Computed values

- intact Al–O bond close to the Al2SiO5/GaN(0001) interface, 1.1 Å into the amorphous Al2SiO5 from interface 2, the N face, (000-1), of GaN against Al2SiO5, total charge 0, reaction: Al-O + H2 → Al-H + H-O: HISS (remark: one path at one site in one model; the bonds that change differ from those named; not checked against measurements) EIS − E(site⁰) − E(H2, gas) 1.43 eV, saddle-point energy relative to the neutral site and H2 at infinite separation 2.79 eV
- a regular Al-O bond near the interface of Al2O3 on 4H-SiC(0001), 1.3 Å into the amorphous Al2O3 from interface 1, the Si face, (0001), of 4H-SiC against Al2O3, total charge 0, reaction: Al-O + H2 → Al-H + H-O: RPBE (remark: one path at one site in one model; the bonds that change differ from those named; not checked against measurements) EIS − E(site⁰) − E(H2, gas) 1.08 eV, saddle-point energy relative to the neutral site and H2 at infinite separation 2.21 eV, energy of the final state with respect to the neutral site plus free H2 1.92 eV
- oxygen vacancy near the interface between Al2O3 and In-terminated InP(001), 0.1 Å into the amorphous Al2O3 from interface 1, the upper cation-terminated (001) face of InP against Al2O3, total charge 0, reaction: the O vacancy + H2 → 2 H on its cations: HISS (remark: one path at one site in one model; not checked against measurements) EIS − E(site⁰) − E(H2, gas) 0.73 eV, saddle-point energy relative to the neutral site and H2 at infinite separation 1.75 eV
- O vacancy near the interface of SiO2 on polar GaN surfaces, 5.5 Å into the amorphous SiO2 from interface 2, the N face, (000-1), of GaN against SiO2, total charge 0, reaction: Si-Si + H2 → Si-H + H-Si: RPBE (remark: one path at one site in one model; may include a change elsewhere in the stack; not checked against measurements) EIS − E(site⁰) − E(H2, gas) 0.16 eV, saddle-point energy relative to the neutral site and H2 at infinite separation 1.89 eV, energy of the final state with respect to the neutral site plus free H2 -1.14 eV
- normal Si-N bond near the interface of a nitrided SiO2 layer on the polar faces of 4H-SiC, 1.2 Å into the 4H-SiC from interface 2, the C face, (000-1), of 4H-SiC against nitrided SiO2, total charge 0, reaction: Si-N + H2 → Si-H + H-N: HISS (remark: one path at one site in one model; not checked against measurements) EIS − E(site⁰) − E(H2, gas) 0.32 eV, saddle-point energy relative to the neutral site and H2 at infinite separation 2.19 eV, energy of the final state with respect to the neutral site plus free H2 1.24 eV
- an O vacancy near the interface of SiO2 on Si(110), 0.7 Å into the amorphous SiO2 from interface 1, total charge 0, reaction: Si-Si + H2 → Si-H + H-Si: HSE06 (remark: one path at one site in one model; may include a change elsewhere in the stack; not checked against measurements) EIS − E(site⁰) − E(H2, gas) 0.36 eV, saddle-point energy relative to the neutral site and H2 at infinite separation 1.86 eV, energy of the final state with respect to the neutral site plus free H2 -0.62 eV